Q: What does HSE06 ΔSCF on r²SCAN+rVV10 geometries give for a C atom (in C13H17HfO; bonded to 3 C and Hf) of the adsorbed product of the step O-H* + Hf(MeCp)2Me(OMe) → O-Hf(MeCp)2(OMe)* + CH4 on α-Al2O3 (0001) (hydroxylated, bridging OH: 15.3 nm⁻²) (coverage 0.73 × 10¹⁴ cm⁻²) (remark: its lab check passed, but had no case like this; the product may have lower forms)?
A: The C 1s BE (vs. E_vac of the adsorbate-free surface, one-point calibration to experiment) is 288.63 eV.

Task: estimate the r²SCAN ΔSCF on r²SCAN+rVV10 geometries result for a C atom (in C13H17HfO; bonded to 3 H and O) of reacted Hf(MeCp)2Me(OMe) (split into C13H17HfO (on Ru) and CH3 (on Ru)) on bare (0001)-oriented ruthenium surface (coverage 0.63 × 10¹⁴ cm⁻²) (remark: its lab check passed, but had no case like this; other products may be lower).
Answer: C 1s BE (vs. EF, one-point calibration to experiment) 286.21 eV

Q: What does r²SCAN ΔSCF on r²SCAN+rVV10 geometries give for a C atom (in CH3; bonded to 3 H, and to Si of the surface) of reacted GaMe3 (split into C2H6Ga (on Si) and CH3 (on Si)) on fluorine-passivated Si(100)-2×1 surface with a single F on every dimer atom (coverage 0.85 × 10¹⁴ cm⁻²) (remark: its lab check passed, but had no case like this; other products may be lower)?
A: The C 1s BE (vs. E_vac of the adsorbate-free surface, one-point calibration to experiment) is 289.64 eV.

Q: What does PBEsol ΔSCF on r²SCAN+rVV10 geometries give for a C atom (in C6H16MoN3; bonded to N and 3 C) of the adsorbed product of the step O-Mo(NtBu)2(NMe2)* → O-Mo(NtBu)(NMe2)(NH)* + Me2C=CH2 (earlier: Mo(NtBu)2(NMe2)2 binds at O-H and loses NMe2 as HNMe2) on SiO2(101) (α-cristobalite, single SiOH: 4.9 nm⁻²) (coverage 0.61 × 10¹⁴ cm⁻²) (remark: its lab check passed, but had no case like this; the product may have lower forms)?
A: The C 1s BE (vs. E_vac of the adsorbate-free surface, one-point calibration to experiment) is 291.69 eV.

Q: What does HSE06 ΔSCF on r²SCAN+rVV10 geometries give for a C atom (bonded to H and 2 C; one of 3 alike) of gaseous tris(acetylacetonato)rhodium (Rh(acac)3) (isolated, in vacuum) (remark: its lab check passed, but lacked some of these elements)?
A: The C 1s CEBE (vs. vacuum, calibrated to one measured line) is 289.26 eV and the C 1s chemical shift referenced to the carbon atom bonded to 4 H in the free CH4 molecule is -1.58 eV.

Q: What does HSE06 ΔSCF on r²SCAN+rVV10 geometries give for a C atom (in C5HF6O2, which has no bond to the surface; bonded to O and 2 C; one of 2 alike) of reacted hexafluoroacetylacetone (enol) (split into C5HF6O2 (with no bond to the surface) and H (on N)) on AlN(0001), with NH2 on three in four of the top Al atoms and NH3 on the rest (coverage 1.00 per nm²) (remark: its lab check passed, but had no case like this; the slab has an unscreened polarization field; the slab's own field lowers the top's lines by roughly 0.55 eV against the substrate's; other products may be lower)?
A: The C 1s BE (vs. E_vac of the adsorbate-free surface, one-point calibration to experiment) is 291.13 eV.

Task: estimate the r²SCAN ΔSCF on r²SCAN+rVV10 geometries result for a C atom (bonded to 3 H and C) of intact adsorbed EtSH on hydroxylated m-HfO2(-111) slab with 2.3 singly coordinated and 2.3 bridge-bonded OH groups per nm² of surface (coverage 0.76 × 10¹⁴ cm⁻²) (remark: its lab check passed, but had no case like this).
Answer: C 1s BE (vs. E_vac of the adsorbate-free surface, one-point calibration to experiment) 290.18 eV

Q: What does RPBE ΔSCF on r²SCAN+rVV10 geometries give for a C atom (bonded to N and 2 C) of intact adsorbed aniline on bare (0001)-oriented cobalt surface (coverage 1.19 × 10¹⁴ cm⁻²) (remark: its lab check passed, but had no case like this)?
A: The C 1s BE (vs. EF, one-point calibration to experiment) is 285.79 eV.

Q: What does HSE06 ΔSCF on r²SCAN+rVV10 geometries give for a C atom (in C5H7O2, which has no bond to the surface; bonded to H and 2 C) of reacted acetylacetone (enol) (split into C5H7O2 (with no bond to the surface) and H (on N)) on β-Si3N4(0001) (6.0 NH2/nm², 6.0 NH/nm²) (coverage 0.67 × 10¹⁴ cm⁻²) (remark: its lab check passed, but had no case like this; other products may be lower)?
A: The C 1s BE (vs. E_vac of the adsorbate-free surface, one-point calibration to experiment) is 287.62 eV.

Task: estimate the PBEsol ΔSCF on r²SCAN+rVV10 geometries result for a C atom (in CH3; bonded to 3 H, and to Si of the surface) of reacted InMe3 (split into C2H6In (on Si and Ti) and CH3 (on Si)) on bare C54-TiSi2(001) (coverage 0.64 per nm²) (remark: its lab check passed, but had no case like this; the thin slab distorts; the surface is metastable, as it has a lower form; other products may be lower).
Answer: C 1s BE (vs. EF, one-point calibration to experiment) 284.18 eV

Task: estimate the HSE06 ΔSCF on r²SCAN+rVV10 geometries result for a C atom (in C2H3O2; bonded to 3 H and C) of reacted acetic acid (split into C2H3O2 (on Zr) and H (on O)) on pristine monoclinic ZrO2(-111) (coverage 0.75 × 10¹⁴ cm⁻²) (remark: its lab check passed, but had no case like this; other products may be lower).
Answer: C 1s BE (vs. E_vac of the adsorbate-free surface, one-point calibration to experiment) 290.77 eV

Q: What does r²SCAN ΔSCF on r²SCAN+rVV10 geometries give for a C atom (in C6H6, which has no bond to the surface; bonded to H and 2 C; one of 6 alike) of reacted (benzene)(1,3-cyclohexadiene)ruthenium (split into C6H8Ru (on Mo and O) and C6H6 (with no bond to the surface)) on (110) surface of molybdenum with a 2×1 superstructure of oxygen in threefold hollows at half-monolayer coverage (coverage 0.89 × 10¹⁴ cm⁻²) (remark: its lab check passed, but had no case like this; other products may be lower; a charge-transfer final state, so the main line may lie higher)?
A: The C 1s BE (vs. EF, one-point calibration to experiment) is 284.23 eV.

Task: estimate the r²SCAN ΔSCF on r²SCAN+rVV10 geometries result for a C atom (in C3H8N; bonded to 3 H and N) of the adsorbed product of the step Hf(NEtMe)4 → Hf(NEtMe)3* + NEtMe* on pristine p(2×2)-reconstructed Ge(100) with buckled dimers (coverage 0.78 × 10¹⁴ cm⁻²) (remark: its lab check passed, but had no case like this; the product may have lower forms).
Answer: C 1s BE (vs. E_vac of the adsorbate-free surface, one-point calibration to experiment) 290.16 eV

Task: estimate the PBEsol ΔSCF on r²SCAN+rVV10 geometries result for a C atom (bonded to 3 H and Pt; 4.3 Å above the adsorbate-free surface's top heavy atom; one of 2 alike) of intact adsorbed Pt(MeCp)Me3 on Ir(111), with a quarter layer of O in fcc hollows (2×2) (coverage 0.98 per nm²) (remark: its lab check passed, but had no case like this; a charge-transfer final state, so the main line may lie higher).
Answer: C 1s BE (vs. EF, one-point calibration to experiment) 284.02 eV

Q: What does PBEsol ΔSCF on r²SCAN+rVV10 geometries give for a C atom (bonded to 3 H and Si; one of 2 alike) of intact adsorbed SiMe2(NMe2)2 on bare TiN (100) substrate (coverage 0.86 × 10¹⁴ cm⁻²) (remark: its lab check passed, but had no case like this; the hole is probably overscreened in this small cell)?
A: The C 1s BE (vs. EF, one-point calibration to experiment) is 285.77 eV.

Task: estimate the PBEsol ΔSCF on r²SCAN+rVV10 geometries result for a C atom (bonded to H, 2 C and Ru; C-C 1.43 Å, C-Ru 2.18 Å) of gaseous (2,4-dimethylpentadienyl)(ethylcyclopentadienyl)ruthenium (Ru(EtCp)(dmpd)) (isolated molecule) (remark: its lab check passed, but lacked some of these elements).
Answer: C 1s CEBE (vs. vacuum, calibrated to one measured line) 290.09 eV and C 1s chemical shift referenced to the carbon atom bonded to 4 H in the free CH4 molecule -0.75 eV

Task: estimate the PBEsol ΔSCF on r²SCAN+rVV10 geometries result for a C atom (in C6H18HfN3; bonded to 3 H and N; one of 6 alike) of the adsorbed product of the step Hf(NMe2)4 → Hf(NMe2)3* + NMe2* on bare (110)-oriented tungsten surface (coverage 0.88 × 10¹⁴ cm⁻²) (remark: its lab check passed, but had no case like this; the product may have lower forms).
Answer: C 1s BE (vs. EF, one-point calibration to experiment) 285.42 eV

Task: estimate the HSE06 ΔSCF on r²SCAN+rVV10 geometries result for a C atom (in C5HF6O2; bonded to 3 F and C; one of 2 alike) of reacted hexafluoroacetylacetone (enol) (split into C5HF6O2 (on Ga) and H (on O)) on amorphous InGaZnO4 bearing 6.9 OH groups per square nanometer (coverage 0.86 × 10¹⁴ cm⁻²) (remark: its lab check passed, but had no case like this; one small patch, and a learned potential made the glass; the surface is metastable, as it has a lower form; other products may be lower; less sure, as electrons probably drifted into a level that the hole pulls down).
Answer: C 1s BE (vs. E_vac of the adsorbate-free surface, one-point calibration to experiment) 297.89 eV

Task: estimate the r²SCAN ΔSCF on r²SCAN+rVV10 geometries result for a C atom (in C2H5Zn; bonded to 2 H, C and Zn) of reacted ZnEt2 (split into C2H5Zn (on Cu) and C2H5 (on Cu)) on bare (111)-oriented copper surface (coverage 0.67 × 10¹⁴ cm⁻²) (remark: its lab check passed, but had no case like this; other products may be lower).
Answer: C 1s BE (vs. EF, one-point calibration to experiment) 283.16 eV

Q: What does HSE06 ΔSCF on r²SCAN+rVV10 geometries give for a C atom (bonded to 3 F and C; C-F 1.34 Å, C-C 1.52 Å) of gaseous hexafluoroacetylacetone (enol) (Hhfac) (isolated, in vacuum)?
A: The C 1s CEBE (vs. vacuum, calibrated to one measured line) is 299.36 eV and the C 1s chemical shift referenced to the carbon atom bonded to 4 H in the free CH4 molecule is 8.52 eV.

Q: What does RPBE ΔSCF on r²SCAN+rVV10 geometries give for a C atom (bonded to H and 2 C; one of 4 alike) of intact adsorbed MgCp2 on bare NiAl (110) substrate (coverage 1.08 × 10¹⁴ cm⁻²) (remark: its lab check passed, but had no case like this; partly dissociated, with a bond stretched by over 18%)?
A: The C 1s BE (vs. EF, one-point calibration to experiment) is 283.89 eV.

Task: estimate the HSE06 ΔSCF on r²SCAN+rVV10 geometries result for a C atom (bonded to 3 H and Si; one of 12 alike) of gaseous bis(bis(trimethylsilyl)amido)tin (Sn(hmds)2) (isolated molecule).
Answer: C 1s CEBE (vs. vacuum, calibrated to one measured line) 289.37 eV and C 1s chemical shift referenced to the carbon atom bonded to 4 H in the free CH4 molecule -1.47 eV

Q: What does PBEsol ΔSCF on r²SCAN+rVV10 geometries give for a C atom (bonded to H and 2 C, and to Ru of the surface; one of 4 alike) of intact adsorbed benzotriazole on bare RuAl(110) (coverage 1.00 per nm²) (remark: its lab check passed, but had no case like this)?
A: The C 1s BE (vs. EF, one-point calibration to experiment) is 284.53 eV.